Computed values

1. Ba2CoMoO6 (space group Fm-3m): r²SCAN+U DOS effective mass m_d* of the conduction band 6.3 m0, effective density of states in the conduction band at room temperature 4e+20 per cm³, ΔE to next CB (same spin) 0.18 eV, m_h* 5.2 m0, hole DOS effective mass 9.0 m0, valence-band effective DOS at room temperature 6.8e+20 per cm³
2. orthorhombic SrTeS3 (space group Pna21): r²SCAN+rVV10 DOS effective mass m_d* of the conduction band 0.82 m0, effective density of states in the conduction band at room temperature 1.9e+19 per cm³, ΔE to next CB 0.04 eV, m_h* 0.51 m0, hole DOS effective mass 0.47 m0, valence-band effective DOS at room temperature 8.1e+18 per cm³
3. monoclinic MgNi2(PO4)2 (space group C2/c): r²SCAN+U DOS effective mass m_d* of the conduction band 22 m0, effective density of states in the conduction band at room temperature 2.6e+21 per cm³, ΔE to next CB (same spin) 0.00 eV, m_h* 19 m0, hole DOS effective mass 9.2 m0, valence-band effective DOS at room temperature 7e+20 per cm³
4. monoclinic BaIn2(P2O7)2 (space group C2/c): r2SCAN meta-GGA DOS effective mass m_d* of the conduction band 0.51 m0, effective density of states in the conduction band at room temperature 9.1e+18 per cm³, ΔE to next CB 1.15 eV, m_h* 6.3 m0, hole DOS effective mass 7.1 m0, valence-band effective DOS at room temperature 4.7e+20 per cm³